DFT results

PBE0-D3(BJ) on r²SCAN+rVV10 geometries gives the reaction Si-O + H2O → Si-OH + H-O of one molecule with one Si-O bond in Zn2SiO4 with an amorphous structure (for one 1.6 Å Si–O bond chosen for a low-energy transition state, attacked Si bonded to 4 O, leaving O bonded to 1 Si and 1 Zn with a bond angle of 109°) (remark: a learned potential made the glass; the highest of 2 saddles) a calculated Γ-point band gap of the cell at the transition state of 4.90 eV.
PBE0-D3(BJ) on r²SCAN+rVV10 geometries gives the reaction Si-CH3 + H2O → Si-OH + CH4 of one molecule with one Si-CH3 bond in organosilica glass (SiCOH) with Si:CH3 = 3:1 (model composition Si30C10O55H30) (for one 1.83 Å Si–C bond selected for low transition-state energy, attacked Si coordinated by 3 O and 1 C, leaving C by 3 H and 1 Si, at 110°, 111° and 112° to the breaking bond) (remark: the glass is a bond-switching model) a calculated E_LUMO − E_HOMO at Γ for the starting cell without the molecule of 8.00 eV, a calculated Γ-point band gap of the supercell in the pre-reaction complex of 7.61 eV, a calculated Γ-point band gap of the cell at the transition state of 6.94 eV and a calculated zone-centre energy gap of the cell at the product geometry of 8.05 eV.
PBE0-D3(BJ) on r²SCAN+rVV10 geometries gives the reaction Hf-N + NH3 → Hf-NH2 + H-N of one molecule with one Hf-N bond in Hf2Si2O5N2 with an amorphous structure (one typical 2 Å bond, attacked Hf coordination: 5 O + 1 N, leaving N coordination: 2 Si + 1 Hf, angles to the bond at that N: 100°, 139°) (remark: a learned potential made the glass; the attacked bond doesn't fully break) a calculated zone-centre energy gap of the cell at the product geometry of 5.24 eV.
PBE0-D3(BJ) on r²SCAN+rVV10 geometries gives the reaction P=O + NH3 → P(NH2)-OH of one molecule with one P=O bond in borophosphosilicate glass (Si28B6P4O75, B:P:Si = 3:2:14) (at one typical double bond, 1.45 Å long, between O bonded to 1 P in all and the attacked P, whose O ligands lie at 1.45, 1.56, 1.57 and 1.58 Å) (remark: the glass is a bond-switching model) a calculated E_LUMO − E_HOMO at Γ for the starting cell without the molecule of 7.63 eV, a calculated Γ-point band gap of the supercell in the pre-reaction complex of 6.60 eV, a calculated Γ-point band gap of the cell at the transition state of 6.97 eV and a calculated zone-centre energy gap of the cell at the product geometry of 6.83 eV.
PBE0-D3(BJ) on r²SCAN+rVV10 geometries gives the reaction Si-O + H2O → Si-OH + H-O of one molecule with one Si-O bond in glassy SiO_x at x = 1.75 (Si40O70 structural model) (at one 1.64 Å bond picked for a low transition state and for a low product, with the attacked Si bonded to 3 O and 1 Si, and the leaving O to 2 Si at an angle of 139° to the bond) (remark: the glass is a bond-switching model) a calculated E_LUMO − E_HOMO at Γ for the starting cell without the molecule of 6.37 eV, a calculated Γ-point band gap of the supercell in the pre-reaction complex of 6.37 eV, a calculated Γ-point band gap of the cell at the transition state of 6.33 eV and a calculated zone-centre energy gap of the cell at the product geometry of 6.43 eV.
PBE0-D3(BJ) on r²SCAN+rVV10 geometries predicts that the reaction Si-O + NH3 → Si-NH2 + H-O of one molecule with one Si-O bond in MgSiO3 with an amorphous structure (at one 1.56 Å bond picked for a low transition state and for a low product, with the attacked Si bonded to 4 O, and the leaving O to 1 Si and 1 Mg at an angle of 135° to the bond) (remark: a learned potential made the glass; the attacked bond doesn't fully break; a higher saddle may lie on the way) has a calculated Γ-point band gap of the cell at the transition state of 5.55 eV.
PBE0-D3(BJ) on r²SCAN+rVV10 geometries gives the reaction Si-F + H2 → Si-H + HF of one molecule with one Si-F bond in fluorine-doped silicate glass (SiOF) with 7 at% F (Si36F8O68 supercell) (at one 1.59 Å bond selected for a low transition-state energy, attacked Si coordinated by F (1.59 Å) and three O (1.61, 1.61 and 1.61 Å), leaving F by 1 Si) (remark: the glass is a bond-switching model) a calculated E_LUMO − E_HOMO at Γ for the starting cell without the molecule of 8.41 eV, a calculated Γ-point band gap of the supercell in the pre-reaction complex of 8.45 eV, a calculated Γ-point band gap of the cell at the transition state of 8.44 eV and a calculated zone-centre energy gap of the cell at the product geometry of 8.45 eV.
PBE0-D3(BJ) on r²SCAN+rVV10 geometries predicts that the reaction Si-CH3 + H2S → Si-SH + CH4 of one molecule with one Si-CH3 bond in hydrogenated amorphous silicon carbonitride (SiCN:H) with 39% H (modelled as Si36N22C28H54) (at one 1.87 Å bond picked for a low transition state, with the attacked Si bonded to 1 N and 3 C, and the leaving C to 3 H and 1 Si at angles of 111°, 111° and 112° to the bond) (remark: the glass is a bond-switching model) has a calculated E_LUMO − E_HOMO at Γ for the starting cell without the molecule of 5.39 eV, a calculated Γ-point band gap of the supercell in the pre-reaction complex of 5.41 eV and a calculated zone-centre energy gap of the cell at the product geometry of 5.39 eV.
PBE0-D3(BJ) on r²SCAN+rVV10 geometries predicts that the reaction Si-Si + H2O → Si-OH + H-Si of one molecule with one Si-Si bond in hydrogenated amorphous silicon (a-Si:H) containing 10% hydrogen (H12Si108 supercell) (selected typical bond: 2.37 Å, target Si coordination: 4 Si, leaving Si coordination: 4 Si, angles to the bond at the leaving atom: 90°, 96°, 116°) (remark: a learned potential made the glass; the highest of 2 saddles; a higher saddle may lie on the way) has a calculated Γ-point band gap of the cell at the transition state of 1.71 eV.
PBE0-D3(BJ) on r²SCAN+rVV10 geometries gives the reaction Si-H + NH3 → Si-NH2 + H2 of one molecule with one Si-H bond in amorphous hydrogenated silicon nitride (SiN:H) with 20 atomic percent hydrogen (simulation cell Si44N62H26) (at one 1.48 Å bond selected for a low transition-state energy, attacked Si coordinated by H (1.48 Å) and three N (1.72, 1.73 and 1.75 Å), leaving H by 1 Si) (remark: the glass is a bond-switching model) a calculated E_LUMO − E_HOMO at Γ for the starting cell without the molecule of 5.20 eV, a calculated Γ-point band gap of the supercell in the pre-reaction complex of 5.12 eV and a calculated zone-centre energy gap of the cell at the product geometry of 5.18 eV.
r²SCAN+rVV10 gives the reaction Na-O + H2O → Na-OH + H-O of one molecule with one Na-O bond in amorphous Na2Si2O5 (at one 2.23 Å bond picked as typical, with the attacked Na bonded to 5 O, and the leaving O to 1 Si and 3 Na at angles of 97°, 97° and 134° to the bond) (remark: a learned potential made the glass; the attacked bond doesn't fully break) a calculated Γ-point band gap of the cell at the transition state of 3.71 eV and a calculated zone-centre energy gap of the cell at the product geometry of 3.73 eV.
PBE0-D3(BJ) on r²SCAN+rVV10 geometries gives the reaction Si-Si + H2O → Si-OH + H-Si of one molecule with one Si-Si bond in hydrogenated silicon-rich silicon nitride (SRN, a-SiN:H, H atomic fraction 13%) represented by Si52N56H16 (for one 2.58 Å bond taken as typical, between an attacked Si with 3 N and 1 Si nearest neighbours and a leaving Si with 3 N and 1 Si at 100°, 117° and 123° to the bond) (remark: the glass is a bond-switching model) a calculated E_LUMO − E_HOMO at Γ for the starting cell without the molecule of 4.09 eV, a calculated Γ-point band gap of the supercell in the pre-reaction complex of 4.06 eV and a calculated zone-centre energy gap of the cell at the product geometry of 4.00 eV.
r²SCAN+rVV10 gives the reaction B-N + HF → B-F + H-N of one molecule with one B-N bond in amorphous Si28B24N54C8H10 cell representing SiBCN with 8 at.% H (at one 1.45 Å bond picked for a low transition state and for a low product, with the attacked B bonded to 3 N, and the leaving N to 1 H and 2 B at angles of 104° and 118° to the bond) (remark: the glass is a bond-switching model; this glass's gap and easiest reactions may be those of defects) a calculated E_LUMO − E_HOMO at Γ for the starting cell without the molecule of 2.67 eV and a calculated Γ-point band gap of the supercell in the pre-reaction complex of 2.67 eV.
PBE0-D3(BJ) on r²SCAN+rVV10 geometries gives the reaction As-As + H2O → As-OH + H-As of one molecule with one As-As bond in As2Se3 with an amorphous structure (at one 2.57 Å bond picked as typical, with the attacked As bonded to 2 Se and 1 As, and the leaving As to 2 Se and 1 As at angles of 96° and 97° to the bond) (remark: a learned potential made the glass; the highest of 2 saddles; a higher saddle may lie on the way) a calculated Γ-point band gap of the cell at the transition state of 2.56 eV.
PBE0-D3(BJ) on r²SCAN+rVV10 geometries predicts that the reaction Si-O + HCl → Si-Cl + H-O of one molecule with one Si-O bond in amorphous Si2N2O (at one 1.6 Å bond picked as typical, with the attacked Si bonded to 3 O and 1 N, and the leaving O to 2 Si at an angle of 145° to the bond) (remark: a learned potential made the glass; the attacked bond doesn't fully break) has a calculated Γ-point band gap of the cell at the transition state of 4.67 eV and a calculated zone-centre energy gap of the cell at the product geometry of 5.05 eV.
PBE0-D3(BJ) on r²SCAN+rVV10 geometries predicts that the reaction S-S + HF → S-F + H-S of one molecule with one S-S bond in GeS2 with an amorphous structure (at one 2.06 Å bond picked for a low transition state, with the attacked S bonded to 2 S, and the leaving S to 1 S and 1 Ge at an angle of 96° to the bond) (remark: a learned potential made the glass) has a calculated E_LUMO − E_HOMO at Γ for the starting cell without the molecule of 3.29 eV, a calculated Γ-point band gap of the supercell in the pre-reaction complex of 3.31 eV, a calculated Γ-point band gap of the cell at the transition state of 3.13 eV and a calculated zone-centre energy gap of the cell at the product geometry of 3.24 eV.
r²SCAN+rVV10 gives the reaction Si-O + H2O → Si-OH + H-O of one molecule with one Si-O bond in Si4O5N2 with an amorphous structure (for one representative 1.62 Å Si–O bond, attacked Si coordinated by 3 O and 1 N, leaving O by 2 Si, Si–O–Si angle 124°) (remark: a learned potential made the glass) a calculated E_LUMO − E_HOMO at Γ for the starting cell without the molecule of 4.91 eV and a calculated Γ-point band gap of the supercell in the pre-reaction complex of 4.68 eV.
r²SCAN+rVV10 predicts that the reaction P-O + H2 → P-H + H-O of one molecule with one P-O bond in phosphosilicate glass with one P to eight Si (modelled as Si32P4O74) (at one 1.59 Å bond picked as typical, with the attacked P bonded to 4 O, and the leaving O to 2 P at an angle of 133° to the bond) (remark: the glass is a bond-switching model) has a calculated E_LUMO − E_HOMO at Γ for the starting cell without the molecule of 5.77 eV, a calculated Γ-point band gap of the supercell in the pre-reaction complex of 5.83 eV and a calculated zone-centre energy gap of the cell at the product geometry of 5.84 eV.
PBE0-D3(BJ) on r²SCAN+rVV10 geometries predicts that the reaction Al-O + HCl → Al-Cl + H-O of one molecule with one Al-O bond in Al2O3 with an amorphous structure (one scissile bond of 1.88 Å selected for a low-lying transition state, with 5 O around the target Al and 3 Al around the leaving O, whose other bonds are at 94° and 131° to it) (remark: a learned potential made the glass) has a calculated E_LUMO − E_HOMO at Γ for the starting cell without the molecule of 6.23 eV.
r²SCAN+rVV10 predicts that the reaction Si-O + H2 → Si-H + H-O of one molecule with one Si-O bond in HfSiO4 with an amorphous structure (for one 1.62 Å Si–O bond chosen for a low-energy transition state, attacked Si bonded to 4 O, leaving O bonded to 1 Si and 2 Hf at 98° and 155° to that bond) (remark: a learned potential made the glass) has a calculated E_LUMO − E_HOMO at Γ for the starting cell without the molecule of 4.79 eV and a calculated Γ-point band gap of the supercell in the pre-reaction complex of 4.79 eV.
PBE0-D3(BJ) on r²SCAN+rVV10 geometries predicts that the reaction Al-O + H2O → Al-OH + H-O of one molecule with one Al-O bond in Al2SiO5 with an amorphous structure (one scissile bond of 1.92 Å selected for a low-lying transition state, with 5 O around the target Al and 3 Al around the leaving O, whose other bonds are at 124° and 127° to it) (remark: a learned potential made the glass; a higher saddle may lie on the way) has a calculated Γ-point band gap of the cell at the transition state of 6.71 eV.
r²SCAN+rVV10 predicts that the reaction Si-Si + HF → Si-F + H-Si of one molecule with one Si-Si bond in amorphous hydrogenated silicon carbide (a-SiC:H) containing 42 at.% hydrogen (Si40C44H60 model) (at one 2.49 Å bond picked for a low product, with the attacked Si bonded to 1 H, 2 C and 1 Si, and the leaving Si to 3 C and 1 Si at angles of 98°, 107° and 135° to the bond) (remark: the glass is a bond-switching model) has a calculated E_LUMO − E_HOMO at Γ for the starting cell without the molecule of 3.07 eV, a calculated Γ-point band gap of the supercell in the pre-reaction complex of 3.09 eV, a calculated Γ-point band gap of the cell at the transition state of 2.40 eV and a calculated zone-centre energy gap of the cell at the product geometry of 3.15 eV.
r²SCAN+rVV10 predicts that the reaction Si-O + NH3 → Si-NH2 + H-O of one molecule with one Si-O bond in bridged organosilica glass (SiCOH) with 25% CH2 and 75% O bridges (simulated as Si32C16O48H32) (one bond selected for low ETS, r = 1.62 Å, CN(attacked Si) = 4 O, CN(leaving O) = 2 Si, θ(Si–O–Si) = 162°) (remark: the glass is a bond-switching model) has a calculated E_LUMO − E_HOMO at Γ for the starting cell without the molecule of 5.35 eV, a calculated Γ-point band gap of the supercell in the pre-reaction complex of 5.30 eV, a calculated Γ-point band gap of the cell at the transition state of 4.95 eV and a calculated zone-centre energy gap of the cell at the product geometry of 4.87 eV.
PBE0-D3(BJ) on r²SCAN+rVV10 geometries predicts that the reaction Si-CH3 + H2O → Si-OH + CH4 of one molecule with one Si-CH3 bond in porous OSG (SiCOH) with CH3/Si = 2/3 (Si27C18O45H54 cell) (for one representative 1.84 Å Si–C bond, attacked Si coordinated by 3 O and 1 C, leaving C by 3 H and 1 Si, at 111°, 111° and 112° to the breaking bond) (remark: the glass is a bond-switching model) has a calculated E_LUMO − E_HOMO at Γ for the starting cell without the molecule of 7.70 eV, a calculated Γ-point band gap of the supercell in the pre-reaction complex of 7.55 eV, a calculated Γ-point band gap of the cell at the transition state of 7.21 eV and a calculated zone-centre energy gap of the cell at the product geometry of 7.74 eV.
PBE0-D3(BJ) on r²SCAN+rVV10 geometries gives the reaction Ta-O + H2 → Ta-H + H-O of one molecule with one Ta-O bond in Ta2O5 with an amorphous structure (one bond chosen as representative, 1.95 Å long, coordination 6 O at the attacked Ta and 2 Ta at the leaving O, angle at that O 145°) (remark: a learned potential made the glass) a calculated E_LUMO − E_HOMO at Γ for the starting cell without the molecule of 5.52 eV and a calculated Γ-point band gap of the supercell in the pre-reaction complex of 5.48 eV.
PBE0-D3(BJ) on r²SCAN+rVV10 geometries gives the reaction La-O + H2O → La-OH + H-O of one molecule with one La-O bond in La2Si2O7 with an amorphous structure (one representative bond of length 2.43 Å between the attacked La (bound to 8 O) and the departing O (bound to 1 Si and 2 La, at 108° and 157° to the bond)) (remark: a learned potential made the glass) a calculated E_LUMO − E_HOMO at Γ for the starting cell without the molecule of 6.59 eV, a calculated Γ-point band gap of the supercell in the pre-reaction complex of 6.47 eV, a calculated Γ-point band gap of the cell at the transition state of 6.79 eV and a calculated zone-centre energy gap of the cell at the product geometry of 6.85 eV.
PBE0-D3(BJ) on r²SCAN+rVV10 geometries predicts that the reaction Hf-O + HBr → Hf-Br + H-O of one molecule with one Hf-O bond in HfO2 with an amorphous structure (one typical reaction site, bond length 2.21 Å, first shell of the attacked Hf: 6 O, of the leaving O: 4 Hf at 92°, 97° and 121° to the bond) (remark: a learned potential made the glass) has a calculated E_LUMO − E_HOMO at Γ for the starting cell without the molecule of 6.11 eV.
PBE0-D3(BJ) on r²SCAN+rVV10 geometries gives the reaction Si-O + HCl → Si-Cl + H-O of one molecule with one Si-O bond in hydrogen-free silicon oxycarbide glass with 9 atomic percent carbon (simulated as Si42C10O64) (single site chosen for a low-energy transition state: bond length 1.65 Å, Si under attack with 3 O and 1 C neighbors, departing O with 2 Si neighbors and a bond angle of 92°) (remark: the glass is a bond-switching model) a calculated E_LUMO − E_HOMO at Γ for the starting cell without the molecule of 6.71 eV, a calculated Γ-point band gap of the supercell in the pre-reaction complex of 6.78 eV and a calculated zone-centre energy gap of the cell at the product geometry of 6.76 eV.
PBE0-D3(BJ) on r²SCAN+rVV10 geometries gives the reaction Si-N + HF → Si-F + H-N of one molecule with one Si-N bond in amorphous hydrogenated silicon carbonitride (a-SiCN:H) containing 21 at.% hydrogen (Si46N32C26H28 model) (at one 1.79 Å Si–N bond selected for a low-energy product, attacked Si coordinated by 1 H and 3 N, leaving N by 3 Si at 89° and 120° to that bond) (remark: the glass is a bond-switching model; this glass's gap and easiest reactions may be those of defects) a calculated E_LUMO − E_HOMO at Γ for the starting cell without the molecule of 3.19 eV, a calculated Γ-point band gap of the supercell in the pre-reaction complex of 3.21 eV and a calculated zone-centre energy gap of the cell at the product geometry of 3.31 eV.
PBE0-D3(BJ) on r²SCAN+rVV10 geometries gives the reaction Ti-O + H2 → Ti-H + H-O of one molecule with one Ti-O bond in amorphous TiO2 (at one 2.22 Å bond picked as typical, with the attacked Ti bonded to 6 O, and the leaving O to 4 Ti at angles of 101°, 109° and 141° to the bond) (remark: a learned potential made the glass; reducing the cations instead may be far more favourable) a calculated Γ-point band gap of the cell at the transition state of 4.75 eV and a calculated zone-centre energy gap of the cell at the product geometry of 4.74 eV.
PBE0-D3(BJ) on r²SCAN+rVV10 geometries gives the reaction Zr-O + HCl → Zr-Cl + H-O of one molecule with one Zr-O bond in ZrO2 with an amorphous structure (one bond selected for low ETS, r = 2 Å, CN(attacked Zr) = 6 O, CN(leaving O) = 2 Zr, θ(Zr–O–Zr) = 146°) (remark: a learned potential made the glass) a calculated E_LUMO − E_HOMO at Γ for the starting cell without the molecule of 6.01 eV and a calculated Γ-point band gap of the supercell in the pre-reaction complex of 5.90 eV.
PBE0-D3(BJ) on r²SCAN+rVV10 geometries predicts that the reaction Y-O + H2O → Y-OH + H-O of one molecule with one Y-O bond in amorphous Y2Si2O7 (at one 2.37 Å bond picked as typical, with the attacked Y bonded to 7 O, and the leaving O to 1 Si and 2 Y at angles of 87° and 129° to the bond) (remark: a learned potential made the glass; the attacked bond doesn't fully break) has a calculated Γ-point band gap of the cell at the transition state of 6.91 eV and a calculated zone-centre energy gap of the cell at the product geometry of 6.87 eV.